First-principles data

HfO2 (polar orthorhombic Pca2₁) doped with Ba on 3.12% of the cation sublattice and charge-balanced by vacancies on 1.56% of O sites, (111) film at -3% biaxial strain, one quasi-random Hf31BaO63 cell / r2SCAN+rVV10 (remark: not checked against measurements) / lattice constant a 5.184 Å / lattice constant b 4.965 Å / lattice constant c 5.014 Å
B3 AlP, As_Al, neutral / r2SCAN + T-matrix and Boltzmann transport (remark: this method missed its lab check) / lattice thermal conductivity at 300 K (1e17 defects/cm³) 105 W/(m K) / lattice thermal conductivity at 300 K (1e18 defects/cm³) 100 W/(m K) / lattice thermal conductivity at 300 K (1e19 defects/cm³) 78.3 W/(m K) / lattice thermal conductivity at 300 K (1e20 defects/cm³) 37.3 W/(m K) / lattice thermal conductivity at 300 K (1e21 defects/cm³) 11.6 W/(m K)
interstitial Ru in amorphous Zr2Al2O7, charge +3, Fermi level at mid-gap, mean over cells' lowest sites / PBEsol on r2SCAN geometries (remark: not checked against measurements; a learned potential made the glass) / solution energy (against bulk Ru) 3.04 eV / solution energy (against a free Ru atom) -4.73 eV
Pmmn Cu3Al(100) with one adsorbed O atom per cell, 92 Å² surface cell, with the a axis shorter than b / PBEsol + Boltzmann transport (remark: the same calculation in r2SCAN missed its lab check on pure metals) / diffuseness 1 - p of electron scattering (share of drift momentum lost, 0 if specular) 0.436 / added resistivity times thickness per surface of a thick film (averaged over current directions) 7.03 μΩ cm nm / added resistivity times thickness per surface of a thick film (current along [001]) 6.22 μΩ cm nm / added resistivity times thickness per surface of a thick film (current along [010]) 7.85 μΩ cm nm / diffuse-scattering cross-section per defect 30.9 Å² / rise in resistivity times thickness over the clean surface's, scaled to one defect per nm² 4.99 μΩ cm nm
reaction O2* → 2 O* on Sc/Si-terminated ScSi(010) (axes c < a < b) / optB88-vdW//rev-vdW-DF2 (remark: the same calculation in rev-vdW-DF2 missed its lab check; the program warned about an electronic state; it probably has a faster way to split) / activation barrier from the adsorbed reactant 0.28 eV / energy of the transition state relative to the gas-phase reactant -3.90 eV
Cu [Fm-3m], pair of Si atoms, each substituting for Cu,, 108-site supercell, 2.72 Å apart, on lattice sites 2.53 Å apart, sharing 4 host neighbours / r2SCAN (remark: this method missed its lab check on indium's pairs in Cu and Ag) / binding energy (positive if they attract) -0.221 eV
Ta(CH3OH)(NH2) on N-terminated ε-TaN(10-11) / rev-vdW-DF2 / shortest bond from adsorbate Ta to surface N 2.02 Å / shortest bond from adsorbate Ta to surface Ta 2.82 Å / shortest bond from adsorbate N to surface Ta 2.39 Å / Ta-O bond length within the adsorbate 2.22 Å / C-O bond length within the adsorbate 1.46 Å / Ta-N bond length within the adsorbate 2.10 Å
Ge, Au_Ge, charge -1, no free-carrier scattering, 1e20 defects/cm³ / HSE06 (partly with r2SCAN force constants) + T-matrix and Boltzmann transport (remark: the same calculation in r2SCAN missed its lab check on dopants that give free carriers; rough, as its electronic state depends on the k-points; the force constants are rough) / reduction of the lattice thermal conductivity at 300 K 65 % / added thermal resistivity at 300 K 27 m K/kW
hydrogenated amorphous silicon nitride (SiN:H) with 20% H (modelled as Si44N62H26), reaction Si-N + HF → Si-F + H-N of one molecule with one Si-N bond, at one 1.8 Å bond picked as typical, with the attacked Si bonded to 4 N, and the leaving N to 3 Si at angles of 113° and 140° to the bond / r2SCAN+rVV10 (remark: the glass is a bond-switching model; the attacked bond doesn't fully break; a higher saddle may lie on the way) / zero-point correction to the transition-state energy (relative to the free gas and the empty glass) 0.05 eV
isolated neutral Ba–Bi atom pair, lowest electronic state found, relative to the separate atoms / scalar-relativistic CCSD(T) (remark: not checked against measurements; lacks spin-orbit coupling, which matters here) / interaction energy (2 Å apart) 10.86 eV / interaction energy (2.2 Å apart) 4.785 eV / interaction energy (2.4 Å apart) 1.602 eV / interaction energy (2.6 Å apart) 0.103 eV / interaction energy (2.8 Å apart) -0.467 eV
solid Cu(C15H21N2)2 (C15H21N2 has SMILES CN=C(C=C(C)[N-]CC(C)C)c1ccccc1), molecular crystal, space group C2/c, 2 formula units per primitive cell / rev-vdW-DF2 (remark: this method missed its lab check on differences between like compounds) / change in zero-point energy on sublimation -8.3 kJ/mol
Si, Zn_Si-Va_Si associate, charge -2, spin 1, about C3v symmetry, nucleus: Si with 4 Si at 2.36 to 2.37 Å, 3.98 Å from the atom with the most spin, mean of 6 alike / r2SCAN on HSE06 geometries (remark: rough, as it's sensitive to the k-mesh; the isotropic part lacks core polarization) / isotropic ²⁹Si hyperfine coupling a -12.6 MHz / axial ²⁹Si hyperfine coupling b (A∥ = a + 2b) -1.86 MHz
gaseous Zr(NMe2)2(OH)2⁻, doublet, anion of: bis(dimethylamido)dihydroxozirconium / ωB97X-D3(BJ) (remark: the ion is at best metastable) / zero-point energy 5.044 eV
bare (0001) face of ruthenium, inhibitor layer of phenylphosphonic acid (bound by PhPO3H2 → PC6H6O3* + ½ H2), 1.57 nm² cell / r2SCAN+rVV10 (remark: this method missed its lab check on layers' densities and losses) / saturation coverage (until sites run out or further molecules gain over 2.0 eV less than the first) 1.9 molecules per nm²
polar orthorhombic (Pca21) Hf0.5Zr0.5O2 with Y on 6.25% of the cation sites, compensating vacancies on 1.56% of the O sites and uncompensated vacancies on 1.56% of the O sites, stress-free, one quasi-random Hf15Zr15Y2O62 cell, uniform polarization reversal through the tetragonal structure / r2SCAN (remark: not checked against measurements) / energy of the reversed state relative to the start, with the dopants left in place 13.4 meV per formula unit / spontaneous polarization (half the charge switched along c) 45.8 μC/cm²
hydroxylated monoclinic ZrO2(-111) surface (4.5 bridging OH/nm²), surface O atom (bonded to H, and to Cl of the adsorbate; donating an H bond to O; 1.2 Å above the adsorbate-free surface's top heavy atom) beside reacted Cl2 (split into Cl (on Zr) and ClHO (with OH from the slab, on Zr)), coverage 0.75 per nm² / r2SCAN ΔSCF on r2SCAN+rVV10 geometries (remark: its lab check passed, but had no case like this; other products may be lower; less sure, as electrons probably drifted into a level that the hole pulls down) / core-level O 1s binding energy (from the vacuum level of the adsorbate-free surface, calibrated to one measured line) 537.20 eV / core-level O 1s binding-energy shift (relative to the substrate's own line) 2.54 eV / final-state (screening) part of the O 1s shift (relative to the substrate's own line) 0.55 eV
gas-phase dissociation HfMe(NMe2)2 → Hf(NMe2)2 + CH3 / PBE0-D3(BJ)//ωB97X-D3(BJ) (remark: not checked against measurements) / bond dissociation energy at 0 K 3.06 eV
single Cl-for-Si substitution 1.9 Å under the mixed Co–Si termination of CoSi2(110) / rev-vdW-DF2 (remark: this method missed its lab check on pure metals) / substitution energy (Cl taken from gaseous HCl minus ½ H2, Si returned to solid Si) 3.28 eV / segregation energy (from the like site 3.8 Å deep, negative if this site is favored) 0.26 eV
Hdmap adsorbed on Si-terminated NiSi2(111), Hdmap: 1-dimethylamino-2-propanol / detailed balance with unit sticking on optB88-vdW//rev-vdW-DF2 (remark: the same calculation in rev-vdW-DF2 missed its lab check on binding energies) / log10 of the desorption rate constant in s⁻¹ (200 °C) 6.7 / log10 of the desorption rate constant in s⁻¹ (300 °C) 8.6 / log10 of the desorption rate constant in s⁻¹ (400 °C) 9.8
unsupported 6-cation-layer HfO2 (100) slab cleaved from the antipolar Pbca phase, indexed on a 10.0 × 5.2 × 5.0 Å cell, 2×1 cell, bare / r2SCAN+rVV10 (remark: this method missed its lab check) / change from the bulk in the spacing between cation layers 1 and 2 (counted from the surface, mean of both faces) 5.6 % / change from the bulk in the spacing between cation layers 2 and 3 (counted from the surface, mean of both faces) -0.6 % / change from the bulk in the spacing between cation layers 3 and 4 (counted from the surface, mean of both faces) 0.5 %
the gas-phase reaction HfEt(OMe)3 → Hf(OMe)3 + Et / PBE0-D3(BJ) / Hf-C distance to the leaving ligand in the reactant 2.224 Å / total Wiberg-Mayer bond order to the leaving ligand 0.82 / relaxed force constant of the bond that breaks 186 N/m / Bader charge on the leaving ligand in the reactant -0.56 e / electronic dissociation energy to unrelaxed fragments 343 kJ/mol
Sr in place of Al at the 180° domain wall on (10-10) in wurtzite AlN, the zigzag inversion boundary IDB*, charge -1, one defect per 93 Å² of wall / r2SCAN+rVV10 / shortest bond of Sr (at its best place at the wall) 2.29 Å / Bader charge of Sr (at its best place at the wall) 1.38 e / shortest bond of Sr (in its preferred domain) 2.29 Å / Bader charge of Sr (in its preferred domain) 1.38 e
the third transition state in the aqueous cleavage of the Si-Ge bond of Si(OH)3-GeH3 (a cluster model of SiGe) by HF, 3 further explicit waters, etchant at 1 mol/L, associative path; at this point: H transfer / ωB97M-V/SMD//B3LYP-D4 / intrinsic atomic orbital charge on the central Si 2.01 e / intrinsic atomic orbital charge on the leaving Ge -0.20 e
amorphous InGaZnO_x (In/Ga/Zn molar ratio 5/1/3), In atom (bonded to 5 O; 3.90 Å from the defect) at an O vacancy holding one H (charge +1; as H on metal; the missing O was bonded to 2 In and 1 Zn; nearest metals In at 2.1 Å, In at 2.1 Å, Zn at 2.2 Å, In at 3.2 Å and Zn at 3.2 Å) / LAK on r2SCAN geometries (remark: such values missed their lab check, which had only other elements; a learned potential made the glass) / quadrupole coupling C_Q of ¹¹⁵In 174 MHz
alpha-Al2O3, Hf_Al, charge +1, no free-carrier scattering, 1e20 defects/cm³, averaged over directions / PBEsol (partly with r2SCAN force constants) + T-matrix and Boltzmann transport (remark: the same calculation in r2SCAN missed its lab check on dopants that give free carriers; may not be converged in the phonon mesh) / lattice thermal conductivity at 300 K (with only the defect's mass change) 26.1 W/(m K)
Ge3LaRh [I4mm], r2SCAN structure / PBEsol + Boltzmann transport with a constant mean free path (remark: not checked against measurements) / transverse orbital magnetoresistance Δρ/ρ (averaged over three axes, with field times mean free path at 100 T nm) 1.3 % / transverse orbital magnetoresistance Δρ/ρ (averaged over three axes, with field times mean free path at 1000 T nm) 37 % / longitudinal orbital magnetoresistance Δρ/ρ (averaged over three axes, with field times mean free path at 100 T nm) 0.65 % / longitudinal orbital magnetoresistance Δρ/ρ (averaged over three axes, with field times mean free path at 1000 T nm) 13 %
anatase TiO2, (001) film strained 50% of the way to the lattice of CaRuO3, space group I41/amd, the ideal anatase cell's axes a ≤ b / r2SCAN+rVV10 (remark: not checked against measurements) / lattice constant a 3.796 Å / lattice constant b 3.796 Å / lattice constant c 9.453 Å / volume per formula unit 34.05 Å³
fluorinated β-Ga2O3 (010) surface with an F coverage of 11.6 nm⁻², reaction Ga(CH3COO)* + F* + CH3COOH(g) → Ga(CH3COO)2* + HF(g) at a top Ga atom (originally bonded to 3 F and 2 O), 1.37 nm² cell / r2SCAN+rVV10 (remark: not checked against measurements; a state may be metastable; the surface is metastable, as it has a lower form) / reaction energy of the ligand's uptake -0.69 eV
gas-phase reaction GeH3(hmds) → GeH2 + SiMe3(NHSiMe3), hmds: bis(trimethylsilyl)amido / CCSD(T)//PBE0-D3(BJ) (remark: not checked against measurements) / reaction enthalpy at 298 K 157.5 kJ/mol
EI fragmentation Mo(C2H4)(CO)5 + e⁻ → [C2H4]⁺ + Mo(CO)5 + 2e⁻ (gas phase) / PBE0-D3(BJ)//ωB97X-D3(BJ) (remark: not checked against measurements) / thermochemical threshold energy at 0 K 11.40 eV
the reaction Mo(N(CH3)2)* → Mo(CH3NCH2)* + H* on Si-terminated Mo5Si3(110) / optB88-vdW//rev-vdW-DF2 (remark: this method puts whole depositions too far uphill) / reaction energy (each species adsorbed separately) 0.14 eV
Ta on Mo's site beside O on S's site in free-standing monolayer 2H-MoS2 / r2SCAN+rVV10 (remark: not checked against measurements) / binding energy (positive if they attract) (between neutral defects) 0.37 eV